DFT results

PtZnSi (F-43m) was studied in r2SCAN meta-GGA, where its net magnetic moment μ equals 0.00 μ_B/atom.
Within r2SCAN meta-GGA, H3IrSc (P-3m1, No. 164) (remark: the crystal is unstable) is found to have an average E_des (full H2 desorption) of 0.17 eV per molecule.
Sr3ZnCoO6 (R-3c) was studied in r²SCAN+U, where its K_0 equals 126 GPa.
Within r2SCAN meta-GGA, Pt3Ti2 (Cmcm, No. 63) is found to have a net magnetic moment μ of 0.00 μ_B/atom.
Within HSE06 hybrid DFT, Cu3KO4 (C2/m, No. 12) is found to have a calculated minimum vertical gap between the valence and conduction bands of 2.05 eV.
La4O5 (R-3m, No. 166) was studied in r2SCAN meta-GGA, where its largest atom-resolved magnetic moment equals 0.11 μB and its saturation magnetic polarisation J_s equals 0.00 T.
CCoTh (P4_2/mmc, No. 131) was studied in r2SCAN meta-GGA, where its K_0 equals 138 GPa.
The (11-20) surface of Co6GaGe (P-6m2) was studied in r2SCAN meta-GGA, where its work function equals 4.53 eV.
Within r2SCAN meta-GGA, Al2Ge (Imma, No. 74) is found to have an enthalpy of formation of 0.08 eV per atom.
Within r2SCAN meta-GGA, Cr2NiIn (R-3m) is found to have a net magnetic moment μ of 0.00 μ_B/atom.
CaSn8 (R-3m, No. 166) was studied in r2SCAN meta-GGA, where its enthalpy of formation equals -0.14 eV per atom.
Within r²SCAN+rVV10, AuSbS2 (P21/m) is found to have an enthalpy of formation of -0.14 eV per atom.